Ta₃CuGe₂C [Fd3̄m] was studied in r2SCAN, where its ⟨γ⟩_Wulff equals 1.42 J/m2, its Wulff area fraction of the main facet family equals 79 %, its flatness of the equilibrium crystal habit equals 1, its equilibrium crystal shape (ECS) elongation equals 1, its Wulff crystal sphericity equals 0.90 and its energy of formation of a 5 nm nanocrystal equals -0.135 eV per atom.

Within r2SCAN, ScHf₃TaC₅ [R3̄m] is found to have a heat of formation of -0.9 eV per atom.

Ag₂SiTe₃ [Cc] was studied in HSE06, where its atomic volume equals 31 A^3/atom.

Within r2SCAN, the (11-22) surface of NaCu3Zr2O6 [P63/mcm] is found to have a surface formation energy of 1.1 J/m2.

GaAl₂P₃ [Cmc2₁] was studied in r2SCAN, where its heat of formation equals -0.7 eV per atom.

Within RPBE, the (0001) facet of Li₆Mg₅Ni₁₄Cu₄Bi₁₆ [R3̄m] (remark: relaxed again to a volume 9% larger than its try's) is found to have a RPBE Ead(CO) of -1.31 eV.

Within r2SCAN, Ba₇CuAl₁₇Se₃₂ [P1] is found to have a heat of formation of -1.4 eV per atom.

Within r2SCAN+rVV10, the (110) surface of Zn3BeS4 [P-43m] is found to have a surface formation energy of 0.7 J/m2.